With r²SCAN, we obtain for Cu2PdGe (Fmmm) a ρλ product along the least favorable axis of 13.7 ×10⁻¹⁶ Ω m².

With r²SCAN+rVV10, we obtain for Ti3Sn5S12 (Pm) an average electron effective mass of 1.30 mₑ.

With r²SCAN+U+rVV10, we obtain for CrVI6 (C2/c) a ΔE_f of -0.57 eV/atom.

With r²SCAN, we obtain for TmMn6Ge6 (P6/mmm) a compression modulus of 136 GPa.

With r²SCAN, we obtain for MgPt6Al8 (R-3) a closest Pt–Al contact distance of 2.49 Å and a closest Mg–Pt contact distance of 2.65 Å.

With r²SCAN, we obtain for Zr2PdPtAl2 (P-6m2) a L* value of 77, a CIELAB red-green coordinate a* of 4, a CIELAB b* (+ yellow, − blue) of -3 and a C* (CIELAB color) of 5.

With r²SCAN, we obtain for Nb2W3Mo4 (P-3m1) a ΔE_f of -0.10 eV/atom.

Calculations on KSr3PtO6 (R-3c) with r²SCAN yield a density of states at the Fermi level of 0.37 per eV per atom.

Calculations on MgVBO4 (Cmcm) with r²SCAN+U yield a modulus of rigidity of 86.8 GPa, a tensile modulus of 229 GPa, a Poisson ratio of 0.32, a crystal density of 3.98 g/cm3, a bulk modulus −V(∂P/∂V) of 208 GPa and an elastic anisotropy index Aᵁ of 1.9.

Calculations on SrPtGaAl2 (I4mm) with r²SCAN yield a number of electrons in occupied 3p states per Al atom of 2.2 and a DOS-weighted average of E − E_F over occupied Al 3p states of -3.35 eV.

With r²SCAN, we obtain for TiPd2Zn (Fm-3m) an absorptive part of the interband relative permittivity at 0.5 eV of 77, an absorptive part of the interband relative permittivity at 0.75 eV of 58, an absorptive part of the interband relative permittivity at 1 eV of 18, an absorptive part of the interband relative permittivity at 1.25 eV of 20, an absorptive part of the interband relative permittivity at 1.5 eV of 17 and an absorptive part of the interband relative permittivity at 2 eV of 18.

Calculations on Cs3NaU3Se8 (R-3m) with HSE06 yield a theoretical E_gap of 2.25 eV.

With r²SCAN, we obtain for Rb2HgGeO4 (I-4) an in-plane (ab) hole effective mass of 6.9 mₑ and a m_h* along c of 25 mₑ.

With HSE06, we obtain for Na3TcF8 (Pm-3m) a theoretical E_gap of 4.24 eV.

With r²SCAN, we obtain for MgHf2In (P4/mmm) a number of electrons in occupied 5d states per Hf atom of 3.2, a DOS-weighted average of E − E_F over occupied Hf 5d states of -1.51 eV, a number of electrons in occupied 5s states per In atom of 1.2, a DOS-weighted average of E − E_F over occupied In 5s states of -6.26 eV, a number of electrons in occupied 5p states per In atom of 2.8 and a DOS-weighted average of E − E_F over occupied In 5p states of -2.58 eV.

Calculations on beta′-Gd2Mo3O12 with r²SCAN shifted to the HSE06 gap yield a long-wavelength refractive index of 1.92, an optical dielectric constant of 3.69, a refractive index at a wavelength of 589 nm of 1.97, an optical birefringence (λ → ∞) of 0.034, a birefringence at a wavelength of 589 nm of 0.038 and an Abbe number of 29. As measured, it has a refractive index of 1.8549 (orthorhombic, single crystal, at 532.1 nm, middle principal value).

With r²SCAN+U+rVV10, we obtain for quadruple perovskite Cs4Bi2MnCl12 an average manganese spin moment with its induced spin polarisation included of 5 μB.

With r²SCAN+SOC, we obtain for RbCl5 (Cm) an energy separation of the spin-split valence bands of 0.00 meV and a spin splitting Δ_CB of 1 meV.

With r²SCAN, we obtain for Sc3CS2 (C2/m) a real relative permittivity (n² − k²) at 633 nm of 6.6 and an ε_2 at 633 nm of 1.9.

Calculations on Y2Zn2Si3 (Cmcm) with r²SCAN yield a ħω_p of 2.16 eV, a root-mean-square Fermi velocity of 4.72 ×10⁵ m/s, a ρ_0 × λ of 53.6 ×10⁻¹⁶ Ω m², a minimum plasma energy ħω_p of 1.90 eV, a maximum Drude plasma frequency of 2.37 eV and a resistivity scaling figure of merit ρλ for the best axis of 44.2 ×10⁻¹⁶ Ω m².

With r²SCAN, we obtain for ScRhPtCu (Pmmm) an interband ε_2 averaged over 800–2500 nm of 24.

Calculations on triclinic bikitaite (LiAlSi2O6·H2O) with r²SCAN yield a band-gap shift per unit pressure of 78.4 meV/GPa, a theoretical derivative of the band gap with respect to ln V of -4.43 eV, a theoretical logarithmic volume derivative of the minimum direct bandgap of -4.61 eV and a bulk modulus −V(∂P/∂V) of 56.5 GPa.

With r²SCAN, we obtain for Nb5Cr4Fe (P4/mmm) an atomic volume of 14.8 A^3/atom.

With r²SCAN+rVV10, we obtain for BaYTe2 (R-3m) a L* value of 40, a CIELAB red-green coordinate a* of 0.00, a CIELAB b* (+ yellow, − blue) of -21 and a C* (CIELAB color) of 21.